Computed values

r²SCAN gives Ti2RhAl in I4/mmm, no. 139 a formation energy of -0.67 eV per atom. r²SCAN predicts that Cu4As in I4/m, no. 87 has an optical reflectivity R at 450 nm of 58 %, an optical reflectivity R at 550 nm of 61 %, an optical reflectivity R at 633 nm of 64 % and an optical reflectivity R at 650 nm of 65 %. r²SCAN gives Li2DyErS4 in P2/m an electron band mass of 0.49 m₀. r²SCAN gives Ba3P4O13 in P-1, no. 2 a modulus of rigidity of 24.9 GPa, a tensile modulus of 64.3 GPa, a Poisson's ratio of 0.29, a ρ_calc of 4.06 g/cm^3, a bulk modulus of elasticity of 49.2 GPa and a Ranganathan–Ostoja-Starzewski anisotropy index of 1.5. Experiment gives Ba3P4O13 (phase not stated) a density of 4.1 g/cm³ (Eu-doped). r²SCAN gives Rb2HgV2O7 in R-3m, no. 166 a calculated Eg^dir of 3.55 eV and a calculated energy gap including spin-orbit interaction of 3.41 eV. r²SCAN gives Mg2SiS4 in I-42m, no. 121 a number of electrons in occupied 3p states per Si atom of 2.2, a number of electrons in occupied 3p states per S atom of 5.0 and a barycentre of the filled part of the S 3p band referenced to the valence band edge Ev of -1.83 eV. r²SCAN gives SrCu2InS4 in I-42m, no. 121 an ε″ (interband, 0.5 eV) of 6.6, an ε″ (interband, 0.75 eV) of 2.0, an ε″ (interband, 1 eV) of 0.70, an ε″ (interband, 1.25 eV) of 0.42, an ε″ (interband, 1.5 eV) of 0.79 and an ε″ (interband, 2 eV) of 2.8. r2SCAN+rVV10 shifted to the HSE06 gap gives AgSH in Aem2, no. 39 a n∞ of 2.27, an ε_inf of 5.14, an index of refraction at 589 nm of 2.41, a birefringence Δn at long wavelengths of 0.094, an optical anisotropy Δn (589 nm) of 0.176 and a direct-transition absorption onset at α = 1 × 10⁴ cm⁻¹ of 2.79 eV. r²SCAN gives BaMg2Ag2Sn2 in R-3m a formation energy of -0.42 eV per atom. r²SCAN gives Ta5Mo2 in C2/m, no. 12 a distance between the nearest tantalum and molybdenum atoms of 2.75 Å. r²SCAN predicts that Sr2CaUO6 in P21/c has a main component Vzz of the EFG tensor at Sr of -5.26 ×10²¹ V/m², a Sr quadrupolar asymmetry parameter ηQ of 0.43, a Sr NQCC (absolute value) of 38.8 MHz, a highest nuclear quadrupole resonance frequency of strontium of 6.37 MHz, a main component Vzz of the EFG tensor at Ca of 0.75 ×10²¹ V/m² and a Ca quadrupolar asymmetry parameter ηQ of 0.87. r²SCAN gives TaFe4Pd in F-43m, no. 216 an optical reflectivity R at 450 nm of 54 %, an optical reflectivity R at 550 nm of 62 %, an optical reflectivity R at 633 nm of 59 % and an optical reflectivity R at 650 nm of 59 %. r²SCAN predicts that Zr6AgAs2 in P-62m, no. 189 has a mean Zr Bader volume of 18.0 Å3, a mean Ag Bader volume of 24.7 Å3 and a mean As Bader volume of 25.8 Å3. r²SCAN predicts that HfZrSbAs in P-3m1, no. 164 has an unscreened plasma energy of the conduction electrons of 2.50 eV, a lowest of the three principal unscreened plasma energies of 2.10 eV, a lowest plasmon energy of 18.19 eV, an αs (opaque sample) of 48 %, a visible light transmittance of a 10 nm film of 27 % and a hyperbolic bandwidth of 0.00 eV. r2SCAN+rVV10 predicts that C10H12N2O4Zn in P2/c, no. 13 has a B/G of 2.37, a longitudinal speed of sound of 4.12 km s⁻¹, a transverse elastic wave velocity vt of 2.14 km s⁻¹, an average speed of sound of 2.40 km s⁻¹, a Debye characteristic temperature of 347 K and a minimum lattice thermal conductivity of 1.1 W/(m·K). r²SCAN predicts that Ca4Pd in Ibam has a main component Vzz of the EFG tensor at Pd of -6.81 ×10²¹ V/m², a Pd quadrupolar asymmetry parameter ηQ of 0.42, a Pd NQCC (absolute value) of 109 MHz and a highest nuclear quadrupole resonance frequency of palladium of 31.6 MHz. r²SCAN predicts that Sr2Au4Ga3Si in P-4m2, no. 115 has a CIE 1976 lightness of 85, an a* (CIELAB colour) of 0.00, a CIELAB b* (+ yellow, − blue) of 2 and a chroma in the CIE L*a*b* colour space of 2. HSE06 gives Ca2ZrVO6 in P21/c a calculated Eg^dir of 2.57 eV. HSE06 predicts that Rb2PuBr4Cl2 in C2/m, no. 12 has a calculated Eg^dir of 2.35 eV. r²SCAN gives Cs3AgTe2O8 in P-3m1, no. 164 an energy above hull (E_hull) of 53 meV per atom, a cohesive energy of the solid of 3.57 eV per atom, a ρ_calc of 5.05 g/cm^3 and a formation energy E_f calculated with spin–orbit coupling (SOC) of -1.259 eV per atom. r²SCAN predicts that Sr5Mg4Ga4 in I4/m has a d ln μ/d ln V of the magnetic moment μ of 1.45 and a bulk modulus of elasticity of 31.6 GPa. r²SCAN predicts that Nb2Pd9Bi in P4/mmm, no. 123 has a mean Nb Bader volume of 12.8 Å3, a mean Pd Bader volume of 16.3 Å3 and a mean Bi Bader volume of 20.4 Å3. r2SCAN+rVV10 predicts that Na3ScCr2Te6 in C2/m has a formation energy of -0.95 eV per atom. r²SCAN gives AgSnF6 in P-1, no. 2 a size of the spin moment per silver atom with spin-orbit interaction included of 0.61 μB.